First-principles data

| crystal | system | theory | remark | electronic adsorption energy ΔE_ads, exothermic negative [eV] |
|---|---|---|---|---|
| freestanding MoSe₂ monolayer with adsorbed HF | molecular adsorption, coverage 0.66 nm⁻² | HSE06-D3//r²SCAN+rVV10 | not checked against measurements | -0.16 |